First-principles data

Sc3Al2GaN6 in Pmm2, in the unit cell of Sc3Al2InN6 by r2SCAN → mean distance to the nearest neighbour 2.136 Å, mean distance from the Ga site to its 6 nearest neighbours 2.198 Å
PdCu3 in Pm-3m, in the unit cell of PdAu3 by PBEsol → mean distance to the nearest neighbour 2.848 Å, mean distance from the Cu site to its 12 nearest neighbours 2.848 Å